First-principles data

Crystal  Symmetry  Case  Method  D(E) averaged from about 0.2 eV below to about 0.2 eV above E<sub>F</sub> [states/eV per atom]
HfSTe  No. 156  2D slab, 5 layers  LDA  0.239